DFT results

When CaHSI in #46 is calculated with G0W0 with spin-orbit coupling, the calculated bandgap energy is 5.99 eV.